Calculated properties

Compound  Symmetry  System  measured  Theory  Result
monoclinic Co₂PdSi₄Zr  Pm  under 8 GPa pressure  -  GGA-PBEsol  length of lattice vector a 4.245 Å; b lattice parameter 4.041 Å; lattice parameter c 6.040 Å; theoretical density 6.861 g/cm3; average nearest-neighbor distance ⟨d_NN⟩ 2.308 Å
beta-AlGaO₃  -  +2.4% (010) biaxial strain  -  GGA-PBE  length of lattice vector a 12.46 Å; b lattice parameter 2.961 Å; lattice parameter c 5.924 Å; theoretical density 4.539 g/cm3; average nearest-neighbor distance ⟨d_NN⟩ 1.889 Å; shortest Al–neighbor distance in the first coordination shell 1.907 Å
Nb3TaO8  C222  -1% biaxial strain in the (100) plane  -  r2SCAN meta-GGA  length of lattice vector a 5.734 Å; b lattice parameter 8.744 Å; lattice parameter c 5.653 Å; theoretical density 6.886 g/cm3; average nearest-neighbor distance ⟨d_NN⟩ 1.987 Å; shortest Nb–neighbor distance in the first coordination shell 1.952 Å
monoclinic K₂Mn₂O₃  P2₁/c  -  -  PBE+U  length of lattice vector a 6.090 Å; b lattice parameter 6.560 Å; lattice parameter c 6.451 Å; β (conventional cell) 114.1 °
CdZnS2  P3m1  +4.5% biaxial strain in the (0001) plane  -  GGA-PBE  length of lattice vector a 4.189 Å; lattice parameter c 12.86 Å; theoretical density 4.111 g/cm3; average nearest-neighbor distance ⟨d_NN⟩ 2.453 Å; shortest S–neighbor distance in the first coordination shell 2.354 Å; distance from S to its farthest first-shell neighbor 2.572 Å
monoclinic Cd₃Hg₃S₄Se₂  Cm  ε_[100] = -1.6%, uniaxial  -  GGA-PBEsol  length of lattice vector a 21.53 Å; b lattice parameter 4.239 Å; lattice parameter c 6.870 Å; theoretical density 6.489 g/cm3; average nearest-neighbor distance ⟨d_NN⟩ 2.547 Å; shortest Se–neighbor distance in the first coordination shell 2.614 Å
CoPtNi2Si4  Pm  -0.8% uniaxial strain along [100]  -  GGA-PBE  length of lattice vector a 5.194 Å; b lattice parameter 3.402 Å; lattice parameter c 5.824 Å; theoretical density 7.805 g/cm3; average nearest-neighbor distance ⟨d_NN⟩ 2.311 Å; shortest Pt–neighbor distance in the first coordination shell 2.370 Å
Ag2ZnO2  P21/c  -  -  GGA-PBE  length of lattice vector a 8.364 Å; b lattice parameter 5.767 Å; lattice parameter c 6.233 Å; theoretical density 6.918 g/cm3; average nearest-neighbor distance ⟨d_NN⟩ 2.061 Å; β (conventional cell) 90.53 °
trigonal C₃GeSn₄  P3m1  ε_[0001] = -0.75%, uniaxial  -  rev-vdW-DF2  length of lattice vector a 3.731 Å; lattice parameter c 12.60 Å; theoretical density 6.379 g/cm3; average nearest-neighbor distance ⟨d_NN⟩ 2.254 Å; shortest Ge–neighbor distance in the first coordination shell 2.527 Å; distance from Ge to its farthest first-shell neighbor 2.648 Å
Pb2BiTaO6  I4/m  -  -  DFT-LDA  length of lattice vector a 5.813 Å; lattice parameter c 8.527 Å; theoretical density 10.38 g/cm3; average nearest-neighbor distance ⟨d_NN⟩ 2.127 Å
orthorhombic zinc orthosilicate (Zn₂SiO₄)  Pbam  -  Zn2SiO4 (willemite, R-3): density 4 g/cm³ (specific gravity of mineral)  GGA-PBEsol  length of lattice vector a 4.926 Å; b lattice parameter 9.368 Å; lattice parameter c 2.778 Å; theoretical density 5.773 g/cm3; average nearest-neighbor distance ⟨d_NN⟩ 1.855 Å; shortest interatomic distance involving Zn 1.967 Å
orthorhombic Ba₃O₉Ti₂Zr  Pmm2  ε_[001] = +2%, uniaxial  -  r2SCAN meta-GGA  length of lattice vector a 4.063 Å; b lattice parameter 12.04 Å; lattice parameter c 4.242 Å; theoretical density 5.944 g/cm3; average nearest-neighbor distance ⟨d_NN⟩ 2.122 Å; shortest O–neighbor distance in the first coordination shell 1.817 Å
monoclinic Hf₂N₅Zr₃  C2/m  -1.2% (010) biaxial strain  -  GGA-PBEsol  length of lattice vector a 10.49 Å; b lattice parameter 3.231 Å; lattice parameter c 7.757 Å; theoretical density 10.17 g/cm3; average nearest-neighbor distance ⟨d_NN⟩ 2.221 Å; shortest Hf–neighbor distance in the first coordination shell 2.190 Å
CuNi3Zn4  I4/mmm  -  -  r2SCAN meta-GGA  length of lattice vector a 5.308 Å; lattice parameter c 6.713 Å; theoretical density 8.798 g/cm3; average nearest-neighbor distance ⟨d_NN⟩ 2.518 Å; shortest Cu–neighbor distance in the first coordination shell 2.518 Å; distance from Cu to its farthest first-shell neighbor 2.654 Å
rhombohedral AgBr₂In  R3m  under 3 GPa pressure  -  GGA-PBEsol  length of lattice vector a 3.753 Å; lattice parameter c 27.39 Å; theoretical density 5.701 g/cm3; average nearest-neighbor distance ⟨d_NN⟩ 2.658 Å; shortest Ag–neighbor distance in the first coordination shell 2.516 Å; distance from Ag to its farthest first-shell neighbor 2.641 Å
monoclinic Lu₂NbO₈Ta  P2  +1.2% (010) biaxial strain  -  GGA-PBE  length of lattice vector a 5.150 Å; b lattice parameter 5.409 Å; lattice parameter c 5.328 Å; theoretical density 8.454 g/cm3; average nearest-neighbor distance ⟨d_NN⟩ 1.984 Å; shortest Nb–neighbor distance in the first coordination shell 1.868 Å
orthorhombic niobia (Nb₂O₅)  Pmm2  +0.5% (010) biaxial strain  unstrained Nb2O5 (monoclinic): density 4.6 g/cm³  GGA-PBEsol  length of lattice vector a 3.827 Å; b lattice parameter 7.291 Å; lattice parameter c 6.215 Å; theoretical density 5.091 g/cm3; average nearest-neighbor distance ⟨d_NN⟩ 1.920 Å; shortest Nb–neighbor distance in the first coordination shell 1.884 Å
tetragonal Co₂Ga₂La  P4/nmm  -  -  GGA-PBE  length of lattice vector a 4.203 Å; lattice parameter c 9.842 Å
tetragonal BaHf₂O₆Sr  P4/mmm  -  -  GGA-PBEsol  length of lattice vector a 4.141 Å; lattice parameter c 8.282 Å; theoretical density 7.925 g/cm3; average nearest-neighbor distance ⟨d_NN⟩ 2.234 Å
hexagonal CoPt  P6₃/mmc  ferromagnetic (0001) sheets with alternating magnetization  CoPt (P4/mmm): density 15.5 g/cm³ (equiatomic permanent-magnet alloy)  GGA-PBEsol  length of lattice vector a 2.673 Å; lattice parameter c 8.434 Å; theoretical density 16.17 g/cm3; average nearest-neighbor distance ⟨d_NN⟩ 2.613 Å
trigonal Ga₂N₆Sc₃Y  P3m1  -  -  GGA-PBEsol  length of lattice vector a 3.164 Å; lattice parameter c 15.34 Å; theoretical density 5.584 g/cm3; average nearest-neighbor distance ⟨d_NN⟩ 2.215 Å
YSc2N3  Immm  at 6 GPa  -  GGA-PBE  length of lattice vector a 3.250 Å; b lattice parameter 4.627 Å; lattice parameter c 9.773 Å; theoretical density 4.991 g/cm3; average nearest-neighbor distance ⟨d_NN⟩ 2.257 Å; shortest Y–neighbor distance in the first coordination shell 2.313 Å
WMoS4  Cm  -2.4% biaxial strain in the (100) plane  -  r2SCAN+D3(BJ)  length of lattice vector a 15.34 Å; b lattice parameter 3.095 Å; lattice parameter c 10.72 Å; theoretical density 6.545 g/cm3; average nearest-neighbor distance ⟨d_NN⟩ 2.385 Å; shortest Mo–neighbor distance in the first coordination shell 2.382 Å
rhombohedral CdS₆Zn₅  R3m  ε_[0001] = +2%, uniaxial  -  GGA-PBEsol  length of lattice vector a 3.813 Å; lattice parameter c 57.98 Å; theoretical density 4.310 g/cm3; average nearest-neighbor distance ⟨d_NN⟩ 2.348 Å; shortest Cd–neighbor distance in the first coordination shell 2.477 Å; distance from Cd to its farthest first-shell neighbor 2.530 Å